First-principles data

| Compound | Space group | Functional | Theoretical energy band gap [eV] |
|---|---|---|---|
| RbTlPaCl6 | P-31c | HSE | 3.3 |
| CaNiSn₄ | Cmcm | r²SCAN | 0.0 |
| Yb3AgO6 | P-1 | HSE | 2.2 |
| Ca₃N₆SrU₂ | C2/m | HSE | 2.2 |
| CdF₄Ra | Cmc2₁ | HSE | 5.8 |
| C11H15N5O6 | P21 | HSE | 2.9 |
| BaCa₂F₈V | P2/m | HSE | 3.6 |
| Br₂OSn₂ | C2/m | r2SCAN+rVV10 | 1.7 |
| CeMnO₆Pb₂ | C2/m | HSE | 2.6 |
| Ni₂PdPt₅ | P1 | HSE | 0.0 |
| GeSSe | P2₁/c | GW (G0W0 from r2SCAN) | 3.1 |
| La₅Mo₄O₁₆ | P1 | HSE | 1.5 |